Computed values

SrTiO$_3$ (amorphous), reaction Ti-O + H2O → Ti-OH + H-O of one molecule with one Ti-O bond, single reaction site chosen for low E$_{product}$, 1.96 Å bond, first shell of attacked Ti: 5 O, of leaving O: 2 Ti and 1 Sr, θ at O = 103° and 121° relative to the bond | rev-vdW-DF2 on r²SCAN+rVV10 geometries (remark: barely checked against measurements; a learned potential made the glass; other bonds change too; probably about 0.2 eV too low, to judge by coupled cluster on molecules; the search is unsure in glasses with a metal; the attacked bond doesn't fully break) | transition state energy E$_{TS}$ (referenced to the free gas and pristine glass) 0.59 eV | ΔE‡ relative to the molecule's lowest minimum beside the bond 0.44 eV
TiBr$_4$ adsorbate on a clean TiSi$_2$(001) substrate (C54 phase), not dissociated, surface concentration 0.64E14 cm-2 | r²SCAN+rVV10 (remark: partly dissociated, with a bond stretched by over 18%; the thin slab distorts; the surface is metastable, as it has a lower form) | net charge of the adsorbed species by Bader partitioning -1.14 e | change in work function on adsorption (ΔΦ) 0.48 eV
Mo_Pt point defect in suspended monolayer 1T-PtSe$_2$ | r²SCAN+rVV10 | stable charge state at midgap Fermi level 0.00 e
gas-phase reaction SiCl2I2 → SiCl2I + I | a collision-limit estimate on ωB97M-V//PBE0-D3(BJ) with Lindemann falloff (remark: not checked against measurements) | log10 of an upper bound on the rate constant in s⁻¹ at 300 °C, in 100 Pa of N$_2$ -10.3
Ge on Sn's site beside a vacancy of S in free-standing monolayer 1T-SnS2 | rev-vdW-DF2 (remark: such values missed their lab check) | transition level ε(2+/+) measured from the VBM 0.31 eV | transition level ε(2+/+) measured down from the CBM 1.18 eV | position of the +2/+1 defect transition level relative to E$_{vac}$ -6.64 eV | transition level ε(+/0) measured from the VBM 0.67 eV | transition level ε(+/0) measured down from the CBM 0.81 eV | position of the +1/0 defect transition level relative to E$_{vac}$ -6.27 eV
non-crystalline In–Ga–Zn oxide with [In]:[Ga]:[Zn] = 1:3:6, O atom (bonded to 1 Ga and 3 Zn; 3.58 Å from the defect) at an O vacancy (charge +2; the missing O was bonded to 1 In and 2 Zn; nearest metals In at 2.3 Å, Zn at 2.6 Å, Zn at 2.9 Å, Zn at 2.9 Å and Zn at 3.1 Å) | r2SCAN (remark: such values missed their lab check; a learned potential made the glass) | ¹⁷O C_Q -2.30 MHz | electric field gradient asymmetry parameter 0.60
a-InGaZnO$_4$ model prepared by cooling at 270 K/ps, O atom (bonded to 2 In and 2 Zn; 2.89 Å from the defect) at interstitial H (charge +1; as a hydroxyl; nearest metals Ga at 2.5 Å, Ga at 2.6 Å, Ga at 2.7 Å, In at 2.8 Å and Zn at 2.8 Å) | r2SCAN (remark: not checked against measurements; a learned potential made the glass; without the cell's charged background, about 0.2 eV higher per unit of positive charge; with the core hole its sign may differ) | initial-state chemical shift of the O 1s binding energy from its mean in the defect-free film -0.34 eV | O 1s binding energy shift without final-state effects, relative to the same atom in the absence of the defect 0.03 eV
SiO$_2$ [P3$_1$21, trigonal], α-quartz structure, uniaxial tension along [2$\bar{1}$$\bar{1}$0], all other stress components relaxed | r2SCAN (remark: past the first instability in r2SCAN) | strain energy at 35% tensile strain 556.6 meV per atom | strain energy at 36.2% tensile strain 596.7 meV per atom
dissociation step *CCCCC → *CCCC + *C on the (0001) facet of Ru | optB88-vdW//rev-vdW-DF2 (remark: not checked against measurements) | reaction energy with each species adsorbed separately -0.21 eV
the aqueous cleavage of the Si-O bond of Si(OH)2(O⁻)-OSiH3 (a cluster model of SiO2 in an alkali) by HF with H3O⁺, 3 further explicit waters, etchant at 1 mol/L, its parts already together, associative path | ωB97M-V/SMD//B3LYP-D4 (remark: this method missed its lab check) | electronic part (gas phase) of the Gibbs activation barrier at 25 °C 46.4 kJ mol⁻¹ | implicit solvation term in ΔG‡ (25 °C) -21.1 kJ mol⁻¹ | ZPE correction to the activation free energy at 25 °C 2.3 kJ mol⁻¹ | thermal enthalpy correction to ΔG‡ (excluding ZPE) at 25 °C -2.7 kJ mol⁻¹ | entropy term (-TΔS) of the free energy barrier at 25 °C 7.2 kJ mol⁻¹
NH$_2$/Ir(111) adsorption system | rev-vdW-DF2 (remark: this method missed its lab check) | formation energy relative to NH$_3$(g) and H$_2$(g) -0.50 eV
hydrogen-passivated Si(100)-2×1 surface with a single H on every dimer atom, Cl atom (in Cl3Ga; bonded to Ga, and to Si of the surface) of reacted GaCl3 (inserted into a surface Si-Si bond), areal coverage of 0.85 per square nanometer | r²SCAN on r²SCAN+rVV10 geometries (remark: other products may be lower) | ground-state Bader charge of Cl -0.72 e | Bader charge on core-ionised Cl, counting the hole's positive charge -0.04 e | Bader electrons gained by the adsorbate upon core-hole creation (overestimates the charge transfer) 0.31
the reaction Mo(OH)* → Mo* + OH* on Mo(111) | RPBE//rev-vdW-DF2 (remark: this method puts whole depositions too far uphill) | reaction energy with each species adsorbed separately 0.37 eV
Zr substituting for W in free-standing monolayer 2H-WTe$_2$ | r²SCAN+rVV10 (remark: such values missed their lab check) | transition level ε(+/0) measured from the VBM -0.17 eV | transition level ε(+/0) measured down from the CBM 1.35 eV | position of the +1/0 defect transition level relative to E$_{vac}$ -5.05 eV | transition level ε(0/-) measured from the VBM 0.42 eV | transition level ε(0/-) measured down from the CBM 0.76 eV | position of the 0/-1 defect transition level relative to E$_{vac}$ -4.46 eV
amorphous HfO2 with 6.7 OH per nm², reaction O-H* + HfCp(NMe2)3 → O-Hf(C5H5)(NMe2)2* + HNMe2 (HfCp(NMe2)3 = (cyclopentadienyl)tris(dimethylamido)hafnium) at a full inhibitor layer of 3-hexyne (bound by hexyne + H* → C6H11*; 2.5 per nm²), less one molecule per cell,, 1.19 nm² cell, gas at 10 Pa | transition-state theory on r²SCAN+rVV10 (remark: not checked against measurements; a spectator ligand has slipped on or left its metal; one patch of a glass that a learned potential made; with estimated vibrations) | log10 of the backward rate constant (s⁻¹) at 250 °C 12.6
α-Al$_2$O$_3$, nearest-neighbor $\mathrm{F_{O}}$–$\mathrm{N_{O}}$ pair, net charge 0 e | r2SCAN (remark: such values missed their lab check) | initial-state O 1s core-level binding energy shift relative to the pristine crystal for an atom 3.5 Å from the defect center 0.13 eV | initial-state O 1s core-level binding energy shift relative to the pristine crystal for an atom 4.0 Å from the defect center 0.08 eV | initial-state O 1s core-level binding energy shift relative to the pristine crystal for an atom 4.7 Å from the defect center 0.21 eV
gaseous Cu(OH)(dmap), name: (1-dimethylamino-2-propoxo)(hydroxo)copper | r²SCAN-D4//ωB97X-D3(BJ) (remark: not checked against measurements) | vertical ionization energy 7.93 eV
clean Si(001)-2×1, with its top layer of Ge, reaction As (second layer) + Ge (top layer) → As (top layer) + Ge (second layer) (direct exchange between the top two layers; the two bonded atoms swap places directly, with no adatom or vacancy to help), 2.36 nm² cell | r²SCAN+rVV10 (remark: its electronic state is in doubt) | zero-point energy difference between transition state and initial state -0.02 eV
In-Ga-O in the amorphous phase (In:Ga at. ratio 1:1), In atom (bonded to 5 O; 3.35 Å from the defect) at an O vacancy holding two H (charge +2; as one H on metal and a hydroxyl; the missing O was bonded to 1 In and 2 Ga; nearest metals In at 2.0 Å, Ga at 2.2 Å, Ga at 2.2 Å, Ga at 3.2 Å and In at 3.3 Å) | HSE06 on r²SCAN geometries (remark: such values missed their lab check, which had only other elements; a learned potential made the glass; the structure isn't a minimum in HSE06) | ¹¹⁵In quadrupolar coupling constant C_Q -247 MHz
clean Si-Co-Si trilayer-terminated CoSi$_2$(111), O atom (bonded to C, and to Si of the surface) of intact adsorbed COS, areal coverage of 0.91 per square nanometer | r²SCAN ΔSCF on r²SCAN+rVV10 geometries (remark: not checked against measurements; at best metastable, as a reacted form is lower) | ΔBE(O 1s) vs. O bonded to C in COS(g) (adsorbate-free surface work function Φ added) -3.55 eV | O 1s BE shift, initial-state part (adsorbate-free surface WF added, reference: O bonded to C in gas-phase COS) -0.04 eV | O 1s final-state shift (screening part only) vs. C-bonded O in COS(g), after adding the adsorbate-free surface work function -3.51 eV
surface reaction CpAl(CH$_3$CH(CH$_2$)CH$_3$)2(ads) → Al(CH$_3$CH(CH$_2$)CH$_3$)2(ads) + Cp(ads) on Al/Sc-terminated Al$_3$Sc(111) | rev-vdW-DF2 | stretched Al-C bond length in the TS geometry (bond breaking) 2.60 Å | magnitude of the imaginary frequency at the transition state in the rigid-slab approximation 41 cm^-1 | net QTAIM charge on the adsorbate in the transition state -0.78 e | ΔZPE‡ (forward) -0.01 eV
clean Cu(111) surface, reaction [C6H4N3]* + HfCp(NMe2)3 → NMe2* + [C6H4N3]Hf(C5H5)(NMe2)2* (HfCp(NMe2)3 = (cyclopentadienyl)tris(dimethylamido)hafnium) at a full inhibitor layer of benzotriazole (bound by benzotriazole → C6H4N3* + ½ H2; 4.7 per nm²), less one molecule per cell,, 1.48 nm² of surface per supercell | rev-vdW-DF2//r²SCAN+rVV10 (remark: not checked against measurements; a surface atom is drawn up, over an unknown barrier) | ΔE$_r$ for forming the adsorbed products from the non-interacting reactants 0.24 eV
non-crystalline In–Ga–Zn oxide with [In]:[Ga]:[Zn] = 1:1:4, Zn atom (bonded to 4 O at 1.94 to 2.07 Å), melt-quench model no. 1, without defects | r2SCAN (remark: such values missed their lab check; a learned potential made the glass) | C_Q (e²qQ/h) of ⁶⁷Zn -21.2 MHz | electric field gradient asymmetry parameter 0.65
BN [F$\bar{4}$3m, cubic], lithium interstitial at a coherent twin boundary (CTB) lying on (111), rotational twin, charge state +1 | r2SCAN | Bader charge of Li at the lowest-energy site in the fault 0.83 e | shortest interatomic distance from Li at its lowest-energy position in the fault 1.711 Å | lithium Bader net charge away from the fault (bulk-like site) 0.81 e | d$_{NN}$(Li) far from the fault 1.617 Å